{"compound": "Ga2SnTe(110) surface", "space_group": "I-42d, No. 122", "system": "film thickness 13.1 Å", "method": "r2SCAN", "average nearest-neighbor distance ⟨d_NN⟩ [Å]": 2.658, "vertical distance between the film's topmost and bottommost nuclei [Å]": 12.04, "minimum distance between any two atoms [Å]": 2.617}
{"compound": "Li2SiO3", "space_group": "Cmc21", "system": "(110) surface, 14.0 Å film", "method": "r2SCAN", "average nearest-neighbor distance ⟨d_NN⟩ [Å]": 1.702, "vertical distance between the film's topmost and bottommost nuclei [Å]": 13.88, "minimum distance between any two atoms [Å]": 1.566}
{"compound": "TiMo", "space_group": "Pmmn", "system": "(010) surface, 7.9 Å film", "method": "r2SCAN", "average nearest-neighbor distance ⟨d_NN⟩ [Å]": 2.573, "vertical distance between the film's topmost and bottommost nuclei [Å]": 6.217, "minimum distance between any two atoms [Å]": 2.409}
{"compound": "Ag2O3(110) surface", "space_group": "Fdd2, No. 43", "system": "film thickness 8.1 Å", "method": "r2SCAN", "average nearest-neighbor distance ⟨d_NN⟩ [Å]": 1.885, "vertical distance between the film's topmost and bottommost nuclei [Å]": 7.575, "minimum distance between any two atoms [Å]": 1.310}
{"compound": "SrLaPt2As2(11-20) surface", "space_group": "P-3m1, No. 164", "system": "film thickness 6.4 Å", "method": "r2SCAN", "average nearest-neighbor distance ⟨d_NN⟩ [Å]": 2.684, "vertical distance between the film's topmost and bottommost nuclei [Å]": 4.597, "minimum distance between any two atoms [Å]": 2.446}
{"compound": "Pd8GaGe2", "space_group": "Immm", "system": "(001) surface, 17.4 Å film", "method": "r2SCAN", "average nearest-neighbor distance ⟨d_NN⟩ [Å]": 2.543, "vertical distance between the film's topmost and bottommost nuclei [Å]": 15.73, "minimum distance between any two atoms [Å]": 2.480}
{"compound": "La2AgCu", "space_group": "Pmn21", "system": "(010) surface, 22.4 Å film", "method": "r2SCAN", "average nearest-neighbor distance ⟨d_NN⟩ [Å]": 2.953, "vertical distance between the film's topmost and bottommost nuclei [Å]": 21.70, "minimum distance between any two atoms [Å]": 2.808}
{"compound": "TiWCr2N2(110) surface", "space_group": "P4mm, No. 99", "system": "film thickness 4.1 Å", "method": "r2SCAN", "average nearest-neighbor distance ⟨d_NN⟩ [Å]": 2.018, "vertical distance between the film's topmost and bottommost nuclei [Å]": 2.345, "minimum distance between any two atoms [Å]": 1.977}
{"compound": "InGaSeTe", "space_group": "P6_3mc, No. 186", "system": "2D slab, 2 monolayers", "method": "HSE06+D3", "average nearest-neighbor distance ⟨d_NN⟩ [Å]": 2.638, "thickness t measured between outermost atomic centres [Å]": 13.76, "mean spacing of neighbouring layers [Å]": 8.626}
{"compound": "Bi2Se2Te", "space_group": "Immm", "system": "(100) surface, 6.4 Å film", "method": "r2SCAN", "average nearest-neighbor distance ⟨d_NN⟩ [Å]": 2.871, "vertical distance between the film's topmost and bottommost nuclei [Å]": 4.684, "minimum distance between any two atoms [Å]": 2.740}
{"compound": "HfAuCuIn", "system": "slab cut parallel to the (110) plane, ~9 Å thick, outermost Cu replaced by Ni", "method": "PBEsol", "average nearest-neighbor distance ⟨d_NN⟩ [Å]": 2.700, "thickness t measured between outermost atomic centres [Å]": 7.278, "minimum distance d_min from a substitution site to any atom in the rest of the slab [Å]": 2.593}
{"compound": "Si2Te", "space_group": "Cmcm, No. 63", "system": "2D slab, 2 monolayers", "method": "r²SCAN+rVV10", "average nearest-neighbor distance ⟨d_NN⟩ [Å]": 2.416, "thickness t measured between outermost atomic centres [Å]": 17.42, "mean spacing of neighbouring layers [Å]": 10.17}